Task: estimate the DFT-PBEsol result for Sr2PtNi3Sb4 (P-4m2).
Answer: density of electronic states g(E) within roughly 0.4 eV on either side of the Fermi level 0.556 states/eV per atom

Task: estimate the r2SCAN+SOC result for substitutional Cd on the In site (Cd_{In}) in Zr5InPb3 (P6_3/mcm) (1 out of 4) (remark: doubtful: it includes the strain energy of another functional's geometry).
Answer: substitutional energy 0.5 eV

Q: What does DFT-r2SCAN give for substitutional C on the N site (C_{N}) (site 2 of 2) in TaWN (P31m) (1 out of 9)?
A: The length of lattice vector a is 5.212 Å, the cell parameter along the c axis is 4.903 Å, the average distance from the dopant site to its 6 nearest neighbors is 2.093 Å and the per-atom volume change ΔV/V0 is 0.285 %.

Q: What does DFT-PBEsol give for a neutral Fe-on-Al antisite (site 2 of 2) in LaFeAl2O6 (R3) (40-atom cell, from the pure elements) (remark: not the ground state)?
A: The formation energy is 5.1 eV.

Q: What does r2SCAN+rVV10+SOC give for neutral interstitial Al (Al_{i}) in Y2ScNiCu2Al3 (Amm2) (36-site supercell, all Δμ = 0 relative to the elemental phases) (remark: doubtful: it includes the strain energy of another functional's geometry)?
A: The formation energy is 1.1 eV.

Q: What does DFT-r2SCAN give for HfTi5Co4Li6 (Amm2)?
A: The average distance d_avg from Ti to the 12 nearest atoms is 2.779 Å.

Task: estimate the DFT (LDA) result for Nb substituting for Ti in TiRuPtAl (P4mm) (1 in 8) (remark: doubtful: it includes the strain energy of another functional's geometry).
Answer: substitutional energy 1.5 eV

Task: estimate the DFT-PBEsol result for a neutral I vacancy (next to 1 K, 3 Rb and 2 Tl) in Rb2KTlI4 (P2/m) (32-atom cell).
Answer: calculated largest energy gap near the Fermi level 2.499 eV and calculated gap between the highest occupied and lowest unoccupied levels 0.433 eV

Q: What does SOGGA give for InGa3AsSb3 (R3m)?
A: The density of electronic states g(E) within roughly 0.2 eV on either side of the Fermi level is 0.062 states/eV per atom.

Task: estimate the MACE-MPA-0 (machine-learned potential) result for a neutral Ge-on-Ru antisite (Ge_{Ru}) in ordered RuGe0.5Si0.5 (Fm-3m) (32-site supercell, all Δμ = 0 relative to the elemental phases).
Answer: formation energy 3.6 eV

Task: estimate the PET-OMAD-S (machine-learned potential) result for Cs8AgAu3Bi4 (C2/m).
Answer: Voigt–Reuss–Hill shear modulus 2.87 GPa, Young's modulus (Voigt–Reuss–Hill average) 8.00 GPa, ω_max(Γ) of the simulation cell 166.9 1/cm, ΔH_mix relative to Cs2AuBi (Cmcm) and Cs2AgBi (Cmcm) 0.384 meV/atom, Poisson's ratio (Hill) 0.392 and polycrystalline longitudinal sound velocity 1.584 km s⁻¹

Task: estimate the DFT-PBEsol result for the (11-20) facet of Hf10Ga6C (P-31m) (7.9 Å slab).
Answer: vacuum work function 4.5 eV

Task: estimate the DFT (LDA) result for a neutral Sc vacancy (site 3 of 5) in YSc5AlN7 (Cm) (42-atom cell).
Answer: calculated largest energy gap near the Fermi level 0.476 eV and calculated gap between the highest occupied and lowest unoccupied levels 0.000 eV

Q: What does DFT-HSE06 give for CaMg2S3 (P-3m1)?
A: The length of lattice vector a is 3.792 Å, the cell parameter along the c axis is 9.296 Å, the density is 2.652 g cm⁻³, the mean nearest-neighbour distance is 2.654 Å and the minimum interatomic distance is 2.624 Å.

Task: estimate the DSH result for Ba2SnTe3 (P-1).
Answer: calculated largest energy gap near the Fermi level 2.520 eV and calculated gap between the highest occupied and lowest unoccupied levels 2.520 eV

Task: estimate the DFT-PBEsol result for AgSn2Sb (R-3m).
Answer: enthalpy of formation 0.0 eV atom⁻¹

Q: What does HSE03 give for the (001) facet of Au6Ag2Zn3 (C2/m) (10.3 Å slab)?
A: The vacuum work function is 4.5 eV.

Task: estimate the DFT-PBEsol result for RuNi2Cu2Al5 (Amm2).
Answer: enthalpy of formation -0.5 eV atom⁻¹

Task: estimate the N12 result for the (010) facet of TlCdBr3 (Pnma) (6.1 Å slab) (remark: doubtful: it includes the strain energy of another functional's geometry).
Answer: surface energy per unit area 0.1 J m-2

Q: What does DFT-PBEsol give for Sb substituting for Zn in AgZn2InS4 (I-42m) (1 in 10)?
A: The net spin magnetization integrated over the cell is 0.926 Bohr magnetons and the maximum site-projected spin moment is 0.252 Bohr magnetons.

Q: What does DFT-r2SCAN give for ScTiO (P4/nmm)?
A: The length of lattice vector a is 3.158 Å, the cell parameter along the c axis is 7.971 Å, the density is 4.546 g cm⁻³, the mean nearest-neighbour distance is 2.200 Å and the minimum interatomic distance is 2.198 Å.

Task: estimate the DFT-r2SCAN result for a neutral Zr vacancy (13-fold site) in Zr4AgZn (P4/mmm) (24-atom cell, from the pure elements).
Answer: formation energy 2.6 eV

Q: What does DFT-HSE06 give for substitutional In on the Mg site (In_{Mg}) in MgLaCuP2 (P3m1) (1 out of 6)?
A: The calculated largest energy gap near the Fermi level is 0.572 eV and the calculated gap between the highest occupied and lowest unoccupied levels is 0.000 eV.

Q: What does r2SCAN+D3(BJ)-ATM+SOC give for the (111) surface of Mg6In2N (Fm-3m) (15.3 Å film)?
A: The calculated band-gap energy is 0.0 eV.

Task: estimate the SevenNet-0+D3(BJ) (machine-learned potential) result for the (11-20) facet of barium hexafluoronickelate(IV) (R-3m) (11.0 Å slab).
Answer: surface energy per unit area 0.3 J m-2

Q: What does DFT-PBEsol give for Pt6CuAgZn (Fmm2)?
A: The density of electronic states g(E) within roughly 0.4 eV on either side of the Fermi level is 0.885 states/eV per atom and the ΔH_mix relative to Pt6Cu2Zn (Fmmm) and Pt6Ag2Zn (Fmmm) is 14.52 meV/atom.

Task: estimate the r2SCAN+rVV10 result for a neutral vacant Fe site (Vac_{Fe}) (site 3 of 4) in rhombohedral Y2Fe17N3 (R-3m) (44-atom supercell).
Answer: density of electronic states g(E) within roughly 0.4 eV on either side of the Fermi level 0.518 states/eV per atom, DOS spin polarization near EF -25.59 %, net spin magnetization integrated over the cell 86.24 Bohr magnetons and maximum site-projected spin moment 3.019 Bohr magnetons

Q: What does HSEsol give for a 2D sheet of Hf2SnSe6?
A: The calculated largest energy gap near the Fermi level is 0.881 eV and the calculated gap between the highest occupied and lowest unoccupied levels is 0.881 eV.

Task: estimate the DFT-PBEsol result for substitutional Au on the Pd site (Au_{Pd}) (next to 6 Pd, 1 Pt and 5 Sb) in PtPd3Sb (C2/m) (1 out of 18).
Answer: substitutional energy 0.5 eV

Task: estimate the r2SCAN+rVV10 result for the (110) facet of FeRh5Ga4 (P4/mmm) (4.2 Å slab).
Answer: surface energy per unit area 2.0 J m-2

Task: estimate the DFT-PBEsol result for a neutral vacant Pb site (Vac_{Pb}) (site 2 of 3) in Pb3Sn3SSe5 (P3m1) (36-atom supercell).
Answer: calculated gap between the highest occupied and lowest unoccupied levels 0.000 eV

Task: estimate the MACE-MPA-0 (machine-learned potential) result for the (110) surface of NaCoF3 (Cmcm) (5.7 Å film).
Answer: surface energy per unit area 0.5 J m-2